[r2SCAN+rVV10] originally adsorbate-free amorphous HfO₂ following oxygen-to-chlorine exchange (7.5 O removed per nm², 2 Cl added per O removed), in-plane supercell area: 1.20 nm2 (remark: a rebuilt layer, which a real surface needn't reach; from a provisional projection; one patch of a glass that a learned potential made; the slab may be too thin): ⟨ICOHP⟩ of intact Hf–O back bonds, before modification, surface Hf sites taking up 2 added Cl = -5.16 eV, average Hf-O back-bond ICOHP after surface modification (unbroken bonds, surface Hf with 2 added Cl) = -5.13 eV
[r2SCAN+rVV10] initially bare monoclinic ZrO₂ (-111) surface at a HF coverage of 1.5 nm⁻², in-plane supercell area: 1.33 nm2 (remark: from a provisional projection): ⟨ICOHP⟩ of intact Zr–O back bonds, before modification, surface Zr sites taking up 1 added F = -4.45 eV, average Zr-O back-bond ICOHP after surface modification (unbroken bonds, surface Zr with 1 added F) = -3.84 eV
[r2SCAN+rVV10] initially bare α-Al2O3(0001), after replacing 2.9 O per nm² by 2 Cl each, 1.37 nm² cell (remark: from a provisional projection): ⟨ICOHP⟩ of intact Al–O back bonds, before modification, surface Al sites taking up 1 added Cl = -6.35 eV, average Al-O back-bond ICOHP after surface modification (unbroken bonds, surface Al with 1 added Cl) = -5.46 eV
[r2SCAN+rVV10] hydroxylated rutile SnO2(110), with 4.7 terminal OH and 4.7 bridging OH per nm², after adsorbing 3.1 HF per nm², in-plane supercell area: 1.29 nm2 (remark: from a provisional projection; sensitive to the slab's thickness): ⟨ICOHP⟩ of intact Sn–O back bonds, before modification, surface Sn sites taking up 1 added F = -4.54 eV, average Sn-O back-bond ICOHP after surface modification (unbroken bonds, surface Sn with 1 added F) = -4.65 eV
[r2SCAN+rVV10] (010) surface of α-MoO₃ with 7.0 HF per nm² adsorbed on the clean surface, in-plane supercell area: 1.29 nm2 (remark: a rebuilt layer, which a real surface needn't reach; from a provisional projection; the slab may be too thin): ⟨ICOHP⟩ of intact Mo–O back bonds, before modification, surface Mo sites taking up 1 added F = -5.58 eV, average Mo-O back-bond ICOHP after surface modification (unbroken bonds, surface Mo with 1 added F) = -6.74 eV
[r2SCAN+rVV10] NiO(100), starting from the clean surface, with 5.8 O per nm² each exchanged for 2 Cl, in-plane supercell area: 1.38 nm2 (remark: a rebuilt layer, which a real surface needn't reach; from a provisional projection): ⟨ICOHP⟩ of intact Ni–O back bonds, before modification, surface Ni sites taking up 1 added Cl = -1.73 eV, average Ni-O back-bond ICOHP after surface modification (unbroken bonds, surface Ni with 1 added Cl) = -1.83 eV
[r2SCAN+rVV10] HF-adsorbed anatase TiO₂(101) (0.9 HF/nm², initially bare), in-plane supercell area: 1.16 nm2 (remark: from a provisional projection): ⟨ICOHP⟩ of intact Ti–O back bonds, before modification, surface Ti sites taking up 1 added F = -4.78 eV, average Ti-O back-bond ICOHP after surface modification (unbroken bonds, surface Ti with 1 added F) = -3.81 eV
[r2SCAN+rVV10] hydroxylated β-Ga2O3(010), with 5.8 terminal OH and 5.8 bridging OH per nm², after replacing 0.7 OH per nm² by F, 1.37 nm² cell (remark: from a provisional projection): ⟨ICOHP⟩ of intact Ga–O back bonds, before modification, surface Ga sites taking up 1 added F = -4.88 eV, average Ga-O back-bond ICOHP after surface modification (unbroken bonds, surface Ga with 1 added F) = -4.86 eV
[r2SCAN+rVV10] originally adsorbate-free amorphous InGaZnO₄ following oxygen-to-fluorine exchange (3.4 O removed per nm², 2 F added per O removed), in-plane supercell area: 1.16 nm2 (remark: a rebuilt layer, which a real surface needn't reach; from a provisional projection; one patch of a glass that a learned potential made): ⟨ICOHP⟩ of intact In–O back bonds, before modification, surface In sites taking up 1 added F = -4.23 eV, average In-O back-bond ICOHP after surface modification (unbroken bonds, surface In with 1 added F) = -4.33 eV
[r2SCAN+rVV10] a rearranged form of amorphous SiO2 with F, after replacing 1.4 O per nm² by 2 F each, 1.45 nm² cell (remark: from a provisional projection; one patch of a glass that a learned potential made): ⟨ICOHP⟩ of intact Si–O back bonds, before modification, surface Si sites taking up 1 added F = -8.99 eV, average Si-O back-bond ICOHP after surface modification (unbroken bonds, surface Si with 1 added F) = -9.15 eV
[r2SCAN+rVV10] structurally rearranged OH-functionalized amorphous Ta₂O₅ that has adsorbed 4.7 HF molecules per square nanometer, in-plane supercell area: 1.27 nm2 (remark: a rebuilt layer, which a real surface needn't reach; from a provisional projection; one patch of a glass that a learned potential made): ⟨ICOHP⟩ of intact Ta–O back bonds, before modification, surface Ta sites taking up 1 added F = -6.61 eV, average Ta-O back-bond ICOHP after surface modification (unbroken bonds, surface Ta with 1 added F) = -6.42 eV
[r2SCAN+rVV10] Br-substituted, initially bare wurtzite ZnO(10-10) (4.5 O nm⁻² removed, 2 Br added per O removed), in-plane supercell area: 1.34 nm2 (remark: a rebuilt layer, which a real surface needn't reach; from a provisional projection): ⟨ICOHP⟩ of intact Zn–O back bonds, before modification, surface Zn sites taking up 1 added Br = -2.19 eV, average Zn-O back-bond ICOHP after surface modification (unbroken bonds, surface Zn with 1 added Br) = -2.10 eV